First-principles data

compound & symmetry & method & ⟨ħω_p⟩ [eV] \\
\hline
NaNb$_3$O$_4$ & P$\bar{4}$m2 & r²SCAN, from the Fermi surface & 2.56 \\